DFT results

SrNi4SbAs2 (P4/mmm); r2SCAN; absorptive part of the interband relative permittivity at 0.5 eV: 40; absorptive part of the interband relative permittivity at 0.75 eV: 38; absorptive part of the interband relative permittivity at 1 eV: 39; absorptive part of the interband relative permittivity at 1.25 eV: 19; absorptive part of the interband relative permittivity at 1.5 eV: 16; absorptive part of the interband relative permittivity at 2 eV: 9.6